compound & space group & theory & result \\
\hline
Cd$_{4}$ClPS$_{2}$ & I$\bar{4}$ & r2SCAN+rVV10 & shear modulus 13 GPa; Young's modulus 37 GPa \\
Ru4SeS7 & R-3 & the study of doping limits (r2SCAN, against HSE06's band edges) & n-type doping limit below the conduction-band bottom -1.34 eV; p-type doping limit above the valence-band top -0.22 eV \\